amorphous InGaZnO<sub>4</sub> generated with a cooling rate of 3 K/ps, O atom (bonded to 2 Ga and 1 Zn; 3.78 Å from the defect) at an O vacancy (charge +2; the missing O was bonded to 1 In, 1 Ga and 2 Zn; nearest metals Ga at 1.9 Å, In at 2.1 Å, Zn at 2.5 Å, Zn at 2.5 Å and In at 3.7 Å) / HSE06 on r2SCAN geometries (remark: such values missed their lab check; a learned potential made the glass) / nuclear quadrupole coupling constant C_Q of ¹⁷O: 5.68 MHz